Compound  Symmetry  Case  Functional  Result
intermetallic V6MoAl  Amm2, No. 38  Ni-for-Al substitution, 1 in 4  r²SCAN+rVV10  DOS within ~0.4 eV of E_F 1.070 states/eV per atom
intermetallic Nb12Al3Sn  Pmmm, No. 47  neutral Nb-site vacancy (site 3 of 5), 32-atom cell  r2SCAN  DOS within ~0.4 eV of E_F 1.056 states/eV per atom
V3S5  P-1  Hf substituting for V (site 2 of 4), 1 in 12  PBEsol  DOS within ~0.4 eV of E_F 0.598 states/eV per atom; spin polarisation in the vicinity of the Fermi level 12.58 %; total magnetic moment per cell 3.03 Bohr magnetons; highest spin magnetic moment among all atomic sites 1.424 Bohr magnetons
Ca3CrN3 (calcium chromium nitride)  Cmcm, No. 63  -  MS-B86bl  DOS within ~0.4 eV of E_F 0.146 states/eV per atom; spin polarisation in the vicinity of the Fermi level 63.26 %; highest spin magnetic moment among all atomic sites 0.853 Bohr magnetons
La2Ir3RhGe4  P-4m2  neutral H interstitial, 30-atom cell  HSE06  DOS within ~0.4 eV of E_F 0.399 states/eV per atom
Sr2LaCoMnO7  I4mm, No. 107  -  BLYP  DOS within ~0.4 eV of E_F 0.310 states/eV per atom; spin polarisation in the vicinity of the Fermi level -38.60 %; highest spin magnetic moment among all atomic sites 2.633 Bohr magnetons
A15 niobium stannide  -  -  HISS  DOS within ~0.4 eV of E_F 0.918 states/eV per atom
intermetallic Ca5Cu2In  Fmmm, No. 69  neutral antisite In on the Ca sublattice (14-fold site), 32-atom cell  LDA  DOS within ~0.4 eV of E_F 0.709 states/eV per atom